Calculated properties

When CuInSiS₄ (I4̄) is calculated with GLLB-SC, the theoretical GLLB-SC direct–fundamental gap difference is 0.00 eV.

We ran GLLB-SC on silver tetrachlorogallate (P4̄2c) and found that its theoretical GLLB-SC direct–fundamental gap difference is 0.00 eV.

We ran GLLB-SC on Li₂CaMgAl₂N₄ (Pc) and found that its theoretical GLLB-SC direct–fundamental gap difference is 0.03 eV.